Simulation summary

Crystal & Symmetry & Method & Remark & Excess enthalpy over a mechanical mixture of P4mm BaSrTi2O6 and P4mm BaCaTi2O6 [meV/atom] \\
\hline
Ti4CaSrBa2O12 & I4mm, No. 107 & WC & doubtful: it includes the strain energy of another functional's geometry & 0.610 \\